DFT results

According to r²SCAN, the recoil ejection of O from the surface of clean amorphous HfO2 surface (O bonded to 4 Hf atoms of the slab and 2.20 Å lower than the highest atom, initial velocity along the outward normal, 1.19 nm² supercell, T = 0 K) (remark: a learned potential made the glass) has a pre-kick mean O-Hf bond length to the surface of 2.23 Å, an atoms-in-molecules (AIM) charge on the kicked O before the impulse of -1.36 e and a mean Bader charge on the bonded Hf neighbors before the kick of 2.58 e.